Relaxed structures from a DFT study of one C atom on free-standing monolayer h-BN with a four-atom hole (one N and its three neighbours) whose 6 rim atoms are replaced by O

They can include metastable forms, forms that only their symmetry keeps from distorting, and reference structures, such as a clean host or a free molecule. Many lattices were held, and may come from another functional. Learned potentials proposed many of the starting structures, and made any amorphous part.

A sheet (33 B, 1 C, 29 N and 6 O atoms), relaxed in r2SCAN+rVV10:
69
Lattice="14.9898 0 0 -7.4949 12.9816 0 0 0 14" pbc="T T F"
O 1.32 1.419 5.944
C 1.238 2.216 6.89
O 13.676 2.262 7.348
B -0.123 2.914 7.299
B 2.552 2.862 7.519
B 12.487 2.89 7.644
N -0.026 4.322 7.586
N 2.512 4.302 7.658
N 12.474 4.33 7.746
B 1.248 5.019 7.657
B -1.267 5.051 7.721
N 3.744 2.121 7.797
N 11.274 2.125 7.813
B 3.755 5.036 7.803
N -1.256 6.483 7.821
N 1.248 6.458 7.778
B 0 7.19 7.825
B 2.497 7.187 7.838
B 3.739 0.666 7.907
B 6.255 0.711 7.924
B 8.751 0.711 7.914
B 11.269 0.666 7.876
N 6.254 2.155 7.932
N 8.756 2.155 7.923
B 4.999 2.863 7.876
B 7.504 2.881 7.935
B 10.014 2.864 7.881
N 5.002 4.314 7.865
N 7.498 4.328 7.937
N 9.993 4.318 7.894
B 6.251 5.053 7.916
B 8.743 5.056 7.932
B 11.231 5.051 7.857
N 3.752 6.478 7.856
N 6.254 6.507 7.932
N 11.233 6.493 7.905
B -2.503 7.205 7.886
B 4.999 7.213 7.91
B 9.988 7.225 7.948
N -2.493 8.643 7.923
N 0.002 8.631 7.879
N 2.491 8.628 7.881
N 4.993 8.657 7.932
B -1.243 9.358 7.911
B 1.246 9.355 7.888
B 3.733 9.355 7.911
N -1.236 10.8 7.929
N 1.243 10.797 7.908
N 3.72 10.794 7.917
B -2.476 11.524 7.945
B 0.004 11.526 7.918
B 2.484 11.521 7.91
B 4.961 11.52 7.941
O 4.936 12.897 7.931
N -2.486 12.965 7.929
N 0.007 12.97 7.923
N 2.501 12.964 7.904
N 8.737 6.511 7.953
B 7.495 7.262 7.96
N -4.996 8.669 7.976
N 7.495 8.734 7.987
B -3.736 9.369 7.957
B 6.218 9.433 7.967
B 8.77 9.444 8.008
N -3.719 10.807 7.967
O 6.14 10.814 7.976
B -4.96 11.534 8.02
O -4.925 12.915 8.043
O -6.139 10.826 8.056

A sheet (33 B, 1 C, 29 N and 6 O atoms), relaxed in r2SCAN+rVV10:
69
Lattice="14.9898 0 0 -7.4949 12.9816 0 0 0 14" pbc="T T F"
O 1.326 1.446 5.931
C 1.225 2.211 6.901
B -0.141 2.9 7.311
O 13.656 2.248 7.354
B 2.532 2.848 7.55
N -0.046 4.306 7.611
B 12.467 2.874 7.656
N 2.492 4.287 7.698
B -1.287 5.035 7.744
B 1.227 5.004 7.691
N 3.724 2.106 7.825
N 11.255 2.109 7.828
N 12.455 4.314 7.763
B 3.735 5.021 7.842
N 1.228 6.443 7.814
N -1.276 6.467 7.849
B 3.719 0.652 7.924
B 6.234 0.696 7.948
B 8.731 0.696 7.939
B 11.249 0.652 7.897
N 8.737 2.14 7.946
B 4.979 2.848 7.906
B 9.995 2.848 7.9
N 4.982 4.299 7.9
N 9.973 4.303 7.911
B 6.231 5.038 7.947
B 11.211 5.036 7.875
N 3.732 6.463 7.895
N 11.213 6.478 7.926
B -2.523 7.19 7.911
B -0.021 7.175 7.857
B 2.476 7.172 7.875
B 4.978 7.198 7.944
N -2.514 8.628 7.948
N -0.019 8.616 7.912
N 2.47 8.613 7.917
B -1.263 9.343 7.938
B 1.226 9.34 7.922
B 3.713 9.34 7.943
N 1.223 10.782 7.939
N 3.699 10.779 7.947
B -0.016 11.511 7.945
B 2.463 11.506 7.939
N 2.48 12.95 7.93
N -2.507 12.95 7.948
N -0.013 12.955 7.948
N 6.234 2.139 7.959
B 7.485 2.866 7.96
N 7.478 4.313 7.963
B 8.724 5.04 7.954
N 6.234 6.492 7.964
N 8.717 6.495 7.975
B 7.475 7.247 7.986
B 9.968 7.21 7.968
N 4.972 8.642 7.963
N 7.475 8.719 8.011
N 9.974 8.654 7.995
B -3.756 9.354 7.976
B 6.197 9.418 7.994
B 8.749 9.429 8.027
N -3.74 10.792 7.981
N -1.257 10.785 7.953
O 6.119 10.799 8
B -4.981 11.519 8.03
B -2.497 11.509 7.962
B 4.941 11.505 7.966
O -4.947 12.901 8.047
O 4.916 12.882 7.952
O -6.16 10.812 8.069

A sheet (33 B, 1 C, 29 N and 6 O atoms), relaxed in r2SCAN+rVV10:
69
Lattice="14.9898 0 0 -7.4949 12.9816 0 0 0 14" pbc="T T F"
O 8.087 11.107 5.942
C -6.178 10.789 6.895
B -4.895 11.622 7.304
O -4.864 12.98 7.35
B 8.712 9.332 7.532
B 3.768 0.715 7.649
N -3.725 10.835 7.596
N 9.979 8.647 7.676
B -3.757 9.383 7.672
B -2.473 11.546 7.729
N 5.022 0.006 7.753
N 3.712 2.147 7.82
B 9.993 7.204 7.822
N -2.512 8.664 7.794
N 7.474 8.67 7.81
B -1.253 9.379 7.836
N -1.238 10.82 7.83
B 6.268 0.722 7.864
O 1.22 2.25 7.943
N 6.252 2.16 7.902
B 2.452 2.88 7.887
B 4.982 2.869 7.89
B 7.516 2.874 7.943
N -2.48 4.321 7.947
N 2.497 4.325 7.917
N 4.997 4.312 7.935
N 10.017 4.304 7.948
N 0.007 4.355 7.931
B 3.75 5.039 7.927
B 6.252 5.034 7.947
B 8.76 5.034 7.932
B 11.257 5.038 7.927
B -1.245 5.063 7.926
B 1.256 5.062 7.924
N -1.254 6.503 7.898
N 1.249 6.498 7.922
N 3.748 6.482 7.934
N 6.248 6.48 7.946
N 8.744 6.485 7.883
N 11.243 6.485 7.875
B -2.505 7.218 7.856
B -0.002 7.217 7.902
B 2.499 7.206 7.93
B 4.998 7.201 7.935
B 7.489 7.213 7.891
N 2.491 8.644 7.938
N 4.991 8.644 7.938
N -0.007 8.657 7.89
B 1.246 9.37 7.92
B 6.217 9.402 7.915
N 1.252 10.811 7.93
B 0.011 11.538 7.894
N 0.021 12.98 7.913
B 8.772 0.712 7.956
B 11.303 0.657 8.014
N 11.326 2.116 7.997
O -1.185 2.249 7.988
N 8.779 2.152 7.963
B 0.015 2.917 7.954
B 10.051 2.852 7.972
B 12.57 2.873 7.98
N 7.508 4.316 7.951
B 3.738 9.356 7.952
N 3.738 10.791 7.972
O 6.167 10.782 8.045
B 2.501 11.524 7.963
B 4.988 11.502 8.023
N 2.525 12.965 7.982
O 4.965 12.877 8.058

A sheet (33 B, 1 C, 29 N and 6 O atoms, net moment 2 μB), relaxed in r2SCAN+rVV10:
69
Lattice="14.9898 0 0 -7.4949 12.9816 0 0 0 14" pbc="T T F"
O -5.662 11.2 5.824
C 8.44 10.491 6.506
B -4.702 11.699 6.724
O 2.762 0.061 6.919
N -3.716 10.839 7.323
B 8.635 9.268 7.376
B 3.801 0.74 7.511
N 9.953 8.647 7.548
B -3.785 9.383 7.499
N 5.022 0.004 7.732
N -2.54 8.666 7.728
B -2.485 11.542 7.658
N 3.701 2.146 7.814
B -2.531 7.22 7.83
B 9.968 7.212 7.795
B 6.256 0.716 7.942
O 1.204 2.236 7.891
B -0.004 2.908 7.931
B 2.436 2.872 7.89
N 12.487 4.317 7.946
B 11.234 5.038 7.935
B -1.268 5.058 7.94
N -1.28 6.499 7.92
N 8.725 6.483 7.943
N 11.219 6.486 7.851
N 7.44 8.647 7.914
B -1.282 9.372 7.858
N -1.265 10.815 7.877
N 11.306 2.108 8.041
O -1.206 2.242 7.953
N 6.236 2.155 8.002
B 10.032 2.847 8.038
B 4.967 2.864 7.977
B 12.548 2.867 7.981
N -0.014 4.346 7.954
N 2.475 4.314 8.003
N 9.998 4.3 7.993
B 8.742 5.033 8.012
B 1.233 5.053 8.003
N 1.223 6.489 8.046
B -0.029 7.21 7.983
B 7.465 7.202 8.025
N -0.037 8.65 7.988
B -0.016 11.53 8.015
N 0.003 12.972 8.035
B 11.282 0.649 8.097
B 8.753 0.705 8.08
N 8.762 2.146 8.065
B 7.499 2.87 8.056
N 4.976 4.303 8.083
N 7.491 4.311 8.077
B 3.727 5.028 8.077
B 6.232 5.025 8.112
N 3.722 6.469 8.141
N 6.226 6.468 8.146
B 2.472 7.195 8.117
B 1.215 9.361 8.088
B 6.192 9.38 8.062
N 1.222 10.802 8.105
O 6.139 10.769 8.112
B 2.474 11.514 8.139
B 4.961 11.489 8.139
O 4.943 12.866 8.124
N 2.504 12.957 8.118
B 4.974 7.187 8.159
N 2.461 8.633 8.153
N 4.964 8.63 8.17
B 3.71 9.343 8.176
N 3.71 10.78 8.167

A sheet (33 B, 1 C, 29 N and 6 O atoms, net moment 2 μB), relaxed in r2SCAN+rVV10:
69
Lattice="14.9898 0 0 -7.4949 12.9816 0 0 0 14" pbc="T T F"
O 8.447 10.08 5.943
C -6.106 11.298 6.198
B -4.87 11.756 6.927
B 8.631 9.158 6.991
O 2.668 0.121 7.181
N 9.944 8.652 7.329
N -3.764 10.878 7.316
B -3.801 9.422 7.375
B 3.77 0.773 7.634
B 9.965 7.226 7.637
N 7.429 8.645 7.572
N -2.555 8.696 7.59
B -2.516 11.574 7.595
N 5.005 0.033 7.733
N 11.215 6.511 7.735
B -2.537 7.251 7.702
B -1.294 9.406 7.697
B 6.184 9.401 7.675
N -1.278 10.846 7.719
O 6.141 10.789 7.652
B 4.964 11.515 7.749
B 11.231 5.064 7.84
N -1.287 6.533 7.806
N 8.721 6.501 7.79
B -0.035 7.245 7.841
B 7.457 7.212 7.814
N -0.044 8.683 7.801
N 3.712 10.808 7.827
B -0.025 11.56 7.827
O 4.945 12.891 7.772
N 7.494 0.018 7.89
N 9.999 0.003 7.876
B 6.247 0.743 7.886
B 8.751 0.73 7.915
B 11.283 0.675 7.855
N 11.306 2.134 7.905
N 3.697 2.184 7.925
B 10.031 2.871 7.923
B 12.547 2.897 7.926
N -2.506 4.347 7.879
N 9.996 4.324 7.896
N -0.02 4.383 7.937
B -1.273 5.092 7.875
B 8.739 5.053 7.906
N 1.217 6.525 7.926
B 2.469 7.231 7.944
N 2.46 8.667 7.904
N 4.962 8.659 7.856
B 1.211 9.393 7.854
B 3.709 9.374 7.868
N 1.22 10.833 7.854
B 2.473 11.543 7.856
N 6.232 2.182 7.981
N 8.76 2.172 7.951
O -1.209 2.276 7.991
O 1.198 2.278 8.023
B -0.008 2.945 7.986
B 2.432 2.908 7.982
B 4.964 2.897 8.003
B 7.496 2.894 7.988
N 7.488 4.338 8.001
N 2.47 4.354 8.009
B 1.228 5.09 7.961
B 3.725 5.064 8.026
B 6.23 5.053 8.028
N 3.719 6.507 7.996
N 6.221 6.497 7.985
B 4.97 7.219 7.95
N 4.975 4.339 8.057
